crystal; symmetry; functional; result
La2RuGa6; Fm-3m; r2SCAN; "La 5d electron count per atom (filled states) 2.3; normalized first moment of the occupied La 5d projected density of states about E_F -2.60 eV; La 4f electron count per atom (filled states) 0.2; normalized first moment of the occupied La 4f projected density of states about E_F -1.50 eV; Ru 4d electron count per atom (filled states) 7.4; normalized first moment of the occupied Ru 4d projected density of states about E_F -1.99 eV"
Ag2Zn8Al3; P2/m; r2SCAN; "Ag 4d electron count per atom (filled states) 9.8; normalized first moment of the occupied Ag 4d projected density of states about E_F -5.80 eV; Zn 3d electron count per atom (filled states) 10; normalized first moment of the occupied Zn 3d projected density of states about E_F -7.92 eV; Al 3p electron count per atom (filled states) 3.0; normalized first moment of the occupied Al 3p projected density of states about E_F -4.18 eV"
C3Gd2Mo2; C2/m, monoclinic; r2SCAN; "Gd 5d electron count per atom (filled states) 2.1; Gd 4f electron count per atom (filled states) 7.0; normalized first moment of the occupied Gd 4f projected density of states about E_F -4.47 eV; Mo 4d electron count per atom (filled states) 4.9; normalized first moment of the occupied Mo 4d projected density of states about E_F -3.01 eV; C 2p electron count per atom (filled states) 3.1"
NiAlAtO6; P42nm; r2SCAN+U; "O 2p electron count per atom (filled states) 5.0; centroid of the occupied O 2p PDOS (E_VBM = 0) -2.82 eV"
(NH4)3Ta2(NH)3Cl7; Cmcm; r2SCAN+rVV10; "Cl 3p electron count per atom (filled states) 5.5; centroid of the occupied Cl 3p PDOS (E_VBM = 0) -1.71 eV"
C8H10MnN12; P-1, triclinic; r2SCAN+rVV10; "Mn 3d electron count per atom (filled states) 5.2; centroid of the occupied Mn 3d PDOS (E_VBM = 0) -2.27 eV; C 2p electron count per atom (filled states) 2.3; centroid of the occupied C 2p PDOS (E_VBM = 0) -6.44 eV; N 2p electron count per atom (filled states) 3.4; centroid of the occupied N 2p PDOS (E_VBM = 0) -5.59 eV"
Y8RhCu2; C2/m; r2SCAN; "Y 4d electron count per atom (filled states) 2.1; normalized first moment of the occupied Y 4d projected density of states about E_F -1.39 eV; Rh 4d electron count per atom (filled states) 8.4; normalized first moment of the occupied Rh 4d projected density of states about E_F -2.62 eV; Cu 3d electron count per atom (filled states) 9.6; normalized first moment of the occupied Cu 3d projected density of states about E_F -3.23 eV"
LaPtCuAl2; P4/nmm; r2SCAN; "Cu 3d electron count per atom (filled states) 9.7; normalized first moment of the occupied Cu 3d projected density of states about E_F -3.32 eV; Al 3p electron count per atom (filled states) 2.3; normalized first moment of the occupied Al 3p projected density of states about E_F -2.84 eV"
GaPdScZn; F-43m, cubic; r2SCAN; "Sc 3d electron count per atom (filled states) 2.2; normalized first moment of the occupied Sc 3d projected density of states about E_F -2.35 eV; Pd 4d electron count per atom (filled states) 9.3; normalized first moment of the occupied Pd 4d projected density of states about E_F -3.56 eV; Zn 3d electron count per atom (filled states) 9.9; normalized first moment of the occupied Zn 3d projected density of states about E_F -7.76 eV"
Cl2INY2; C2/m, monoclinic; r2SCAN+rVV10; "Cl 3p electron count per atom (filled states) 5.4; centroid of the occupied Cl 3p PDOS (E_VBM = 0) -3.28 eV"
Ca2Pt6GeAs; Pmmn; r2SCAN; "As 4s electron count per atom (filled states) 1.6; normalized first moment of the occupied As 4s projected density of states about E_F -12.42 eV; As 4p electron count per atom (filled states) 3.6; normalized first moment of the occupied As 4p projected density of states about E_F -4.91 eV"
C5H5N9O6; P-1, triclinic; r2SCAN+rVV10; "C 2p electron count per atom (filled states) 2.4; centroid of the occupied C 2p PDOS (E_VBM = 0) -4.61 eV; H 1s electron count per atom (filled states) 0.5; centroid of the occupied H 1s PDOS (E_VBM = 0) -6.57 eV; O 2p electron count per atom (filled states) 4.4; centroid of the occupied O 2p PDOS (E_VBM = 0) -2.93 eV"
GaMg2Pt5; Pbam, orthorhombic; r2SCAN; "Pt 5d electron count per atom (filled states) 9.2; normalized first moment of the occupied Pt 5d projected density of states about E_F -3.17 eV; Ga 4s electron count per atom (filled states) 1.2; normalized first moment of the occupied Ga 4s projected density of states about E_F -7.50 eV; Ga 4p electron count per atom (filled states) 2.5; normalized first moment of the occupied Ga 4p projected density of states about E_F -4.14 eV"
AuSrTe3Y; Cmcm, orthorhombic; r2SCAN+rVV10; "Y 4d electron count per atom (filled states) 1.9; Au 5d electron count per atom (filled states) 9.8; centroid of the occupied Au 5d PDOS (E_VBM = 0) -4.41 eV; Te 5s electron count per atom (filled states) 1.8; centroid of the occupied Te 5s PDOS (E_VBM = 0) -11.34 eV; Te 5p electron count per atom (filled states) 4.8"
Cu2Cr3HfSe8; R-3m; r2SCAN; "Cu 3d electron count per atom (filled states) 9.7; normalized first moment of the occupied Cu 3d projected density of states about E_F -2.01 eV; Cr 3d electron count per atom (filled states) 4.7; normalized first moment of the occupied Cr 3d projected density of states about E_F -2.16 eV; Hf 5d electron count per atom (filled states) 2.6; Se 4p electron count per atom (filled states) 4.6"
Na3YbCl6; R3; r2SCAN+rVV10; "Yb 5d electron count per atom (filled states) 1.9; Yb 4f electron count per atom (filled states) 13.1; centroid of the occupied Yb 4f PDOS (E_VBM = 0) -1.39 eV; Cl 3p electron count per atom (filled states) 5.6; centroid of the occupied Cl 3p PDOS (E_VBM = 0) -1.07 eV"
LiMnGe2O6; C2/c; r2SCAN+U; "O 2p electron count per atom (filled states) 5.1; centroid of the occupied O 2p PDOS (E_VBM = 0) -3.26 eV"
C4H10Cl2N2NiO2; P2_1/c, monoclinic; r2SCAN+rVV10; "C 2p electron count per atom (filled states) 2.7; centroid of the occupied C 2p PDOS (E_VBM = 0) -5.28 eV; O 2p electron count per atom (filled states) 5.0; centroid of the occupied O 2p PDOS (E_VBM = 0) -4.71 eV; Cl 3p electron count per atom (filled states) 5.6; centroid of the occupied Cl 3p PDOS (E_VBM = 0) -1.47 eV"
Br6In2SnSr; R3, rhombohedral; r2SCAN+rVV10; "In 5s electron count per atom (filled states) 2.0; centroid of the occupied In 5s PDOS (E_VBM = 0) -2.25 eV; In 5p electron count per atom (filled states) 0.8; Sn 5s electron count per atom (filled states) 2.0; centroid of the occupied Sn 5s PDOS (E_VBM = 0) -5.04 eV; Sn 5p electron count per atom (filled states) 1.4"
CsO6OsRu; Imma, orthorhombic; r2SCAN; "O 2p electron count per atom (filled states) 4.8; normalized first moment of the occupied O 2p projected density of states about E_F -4.14 eV"
La4NRu; C2/m, monoclinic; r2SCAN+rVV10; "N 2p electron count per atom (filled states) 3.9; normalized first moment of the occupied N 2p projected density of states about E_F -3.22 eV"
AuBa4Ir; I4/mcm, tetragonal; r2SCAN; "Ba 5p electron count per atom (filled states) 6.0; normalized first moment of the occupied Ba 5p projected density of states about E_F -14.20 eV; Ir 5d electron count per atom (filled states) 8.9; normalized first moment of the occupied Ir 5d projected density of states about E_F -1.77 eV; Au 5d electron count per atom (filled states) 9.8; normalized first moment of the occupied Au 5d projected density of states about E_F -4.73 eV"
As2HfIr2Zr; Pm, monoclinic; r2SCAN; "Hf 5d electron count per atom (filled states) 2.9; centroid of the occupied Hf 5d PDOS (E_VBM = 0) -2.60 eV; Zr 4d electron count per atom (filled states) 3.0; centroid of the occupied Zr 4d PDOS (E_VBM = 0) -2.44 eV; Ir 5d electron count per atom (filled states) 8.0; centroid of the occupied Ir 5d PDOS (E_VBM = 0) -2.92 eV"
Cs4U(SCN)8; P4/n; r2SCAN+rVV10; "C 2p electron count per atom (filled states) 2.1; centroid of the occupied C 2p PDOS (E_VBM = 0) -4.98 eV; N 2p electron count per atom (filled states) 3.6; centroid of the occupied N 2p PDOS (E_VBM = 0) -4.35 eV; S 3p electron count per atom (filled states) 4.3; centroid of the occupied S 3p PDOS (E_VBM = 0) -2.84 eV"
BaCaMgSbP; Cmc21; r2SCAN+rVV10; "P 3p electron count per atom (filled states) 5.0; centroid of the occupied P 3p PDOS (E_VBM = 0) -1.65 eV"
Ca2HfO4; Pbca, orthorhombic; r2SCAN; "Hf 5d electron count per atom (filled states) 1.8; centroid of the occupied Hf 5d PDOS (E_VBM = 0) -2.56 eV; O 2p electron count per atom (filled states) 5.2; centroid of the occupied O 2p PDOS (E_VBM = 0) -1.40 eV"
SrNiAs; P-6m2; r2SCAN; "Ni 3d electron count per atom (filled states) 9.0; normalized first moment of the occupied Ni 3d projected density of states about E_F -1.40 eV; As 4s electron count per atom (filled states) 1.7; normalized first moment of the occupied As 4s projected density of states about E_F -10.92 eV; As 4p electron count per atom (filled states) 4.4; normalized first moment of the occupied As 4p projected density of states about E_F -2.96 eV"
Ge2LaMg2; P4/mmm, tetragonal; r2SCAN; "La 5d electron count per atom (filled states) 2.4; normalized first moment of the occupied La 5d projected density of states about E_F -2.18 eV; La 4f electron count per atom (filled states) 0.2; normalized first moment of the occupied La 4f projected density of states about E_F -1.44 eV; Ge 4s electron count per atom (filled states) 1.5; normalized first moment of the occupied Ge 4s projected density of states about E_F -8.66 eV"
Cs2O12ScU3; R-3m, rhombohedral; r2SCAN; "U 5f electron count per atom (filled states) 2.5; normalized first moment of the occupied U 5f projected density of states about E_F -1.85 eV; O 2p electron count per atom (filled states) 4.6; normalized first moment of the occupied O 2p projected density of states about E_F -2.04 eV"
AlSiTe3; P-31m; r2SCAN+rVV10; "Al 3p electron count per atom (filled states) 1.9; Si 3p electron count per atom (filled states) 2.6; Te 5s electron count per atom (filled states) 1.7; centroid of the occupied Te 5s PDOS (E_VBM = 0) -10.58 eV; Te 5p electron count per atom (filled states) 4.2; centroid of the occupied Te 5p PDOS (E_VBM = 0) -2.24 eV"
CrPd3Pt12; P4/mmm, tetragonal; r2SCAN; "Cr 3d electron count per atom (filled states) 4.8; normalized first moment of the occupied Cr 3d projected density of states about E_F -2.24 eV; Pd 4d electron count per atom (filled states) 9.2; normalized first moment of the occupied Pd 4d projected density of states about E_F -2.81 eV; Pt 5d electron count per atom (filled states) 8.9; normalized first moment of the occupied Pt 5d projected density of states about E_F -3.40 eV"
As2MnPd7Te2; I4/mmm, tetragonal; r2SCAN; "Mn 3d electron count per atom (filled states) 5.4; normalized first moment of the occupied Mn 3d projected density of states about E_F -2.98 eV; Pd 4d electron count per atom (filled states) 9.2; normalized first moment of the occupied Pd 4d projected density of states about E_F -3.23 eV; As 4s electron count per atom (filled states) 1.7; normalized first moment of the occupied As 4s projected density of states about E_F -11.42 eV"